DFT results

| compound | symmetry | theory | remark | ΔEf [eV atom⁻¹] |
|---|---|---|---|---|
| TaAg2Al5 | I4/mmm | HSE | - | -0.16 |
| VMoPd10 | C2/m | GGA-PBEsol | - | -0.16 |
| TaW2Sn | Ama2 | SevenNet-0 (machine-learned potential) | - | 0.05 |
| In4AlPBi4 | Imm2 | GGA-PBEsol | - | 0.03 |
| Pb3Zn3SeTe5 | P3m1 | GGA-PBEsol | - | -0.26 |
| Hf3S4Te2 | C2/m | rVV10 | - | -1.35 |
| PtCuNi | P3m1 | r²SCAN | - | 0.05 |
| C5H5I3GaN | P21/c | BEEF-vdW | - | -0.28 |
| ScAgMo2O8 | P-3m1 | r2SCAN+rVV10 | - | -2.26 |
| GeBi4S7 | Cm | r2SCAN+rVV10 | - | -0.43 |
| In2GaAlO4 | I-4 | DFT-LDA | doubtful: it includes the strain energy of another functional's geometry | -1.92 |
| tin sesquiselenide (Sn2Se3) | R-3m | r²SCAN | doubtful: it includes the strain energy of another functional's geometry | -0.40 |